Crystal & Case & Method & Remark & Mo 3d5/2 BE (vs. E$_F$, one-point calibration to experiment) [eV] & ΔE$_B$(Mo 3d5/2) relative to the substrate line [eV] \\
\hline
bare Mo(110) slab & surface Mo atom (bonded to H and 10 Mo; level with the adsorbate-free surface's top heavy atom; one of 2 alike) beside reacted NiCp2 (split into C10H9Ni (on Mo) and H (on Mo)), at a coverage of 0.89/nm² & RPBE ΔSCF on r²SCAN+rVV10 geometries & its lab check passed, but had no case like this; other products may be lower & 227.69 & -0.21 \\